Q: What does HSE06 hybrid DFT give for cubic CdTe (110) (space group #216) (4.5 Å slab)?
A: The EA is 3.0 eV.
In the lab, CdTe (F-43m) shows an electron affinity of 4.28 eV (p-type).

Task: estimate the WC result for CoAg (space group P-6m2).
Answer: net magnetization 0.8 μ_B/atom

Task: estimate the DFT (PBE) result for AgAl$_{3}$ (001) (space group #13) (12.1 Å slab).
Answer: mean distance to the closest neighbouring atom 2.826 Å, slab thickness between the outermost nuclei 9.467 Å and closest atom–atom distance 2.798 Å

Task: estimate the DFT (PBEsol) result for stannite Cu$_{2}$HgSiTe$_{4}$.
Answer: computed gap between the highest occupied and lowest unoccupied levels 0.072 eV

Task: estimate the DFT (PBEsol) result for the (110) surface of L10 PdAu (space group P4/mmm) (6.0 Å film) (remark: doubtful).
Answer: density of electronic states g(E) within roughly 0.2 eV on either side of the Fermi level 1.111 states/eV per atom

Q: What does DFT-LDA give for RhAl$_{3}$ (111) (space group #221) (4.4 Å slab) (remark: doubtful: it includes the strain energy of another functional's geometry)?
A: The surface formation energy is 1.1 J/m².

Task: estimate the DFT (PBEsol) result for a neutral O vacancy in delafossite LaCuO$_{2}$ (32 atoms per supercell).
Answer: computed width of the largest electronic gap close to E$_{F}$ 1.303 eV and computed gap between the highest occupied and lowest unoccupied levels 1.303 eV

Task: estimate the MACE-MPA-0 (machine-learned potential) result for In$_{2}$GaAl$_{2}$As$_{5}$ (space group #160).
Answer: V/N 26 Å³/atom